Computed values

With PBEsol at r²SCAN's lattice, we obtain for B on Mg's site next to Ga on Mg's site in MgO in Fm-3m (charge +2, Cs symmetry) an interatomic distance d_B–O from the defect B, averaged over 3 adjacent O atoms of 1.413 Å.